## Hf₃ZrC [Pm-3m]
r²SCAN results
ΔEf: -0.33 eV/atom

## MgCuZn3O5 [Imm2]
SOGGA results
ΔEf: -1.42 eV/atom